With DFT-r2SCAN, we obtain for AlCo2Ge2 in No. 164 a density of 7.28 g/cm³, an energy above competing phases of 81 meV/atom, a cohesive energy of 4.34 eV/atom and a states at Fermi level of 0.34 per eV per atom.